## AlGaB2N4 (Amm2)
PBEsol results
static dielectric constant: 10.4

## Cd$_{4}$Mg$_{2}$S$_{5}$Se (P3m1), Au-on-Mg substitution (next to 1 S and 3 Se), 1 out of 6
MACE-MPA-0 (machine-learned potential) results
substitution energy: 3.12 eV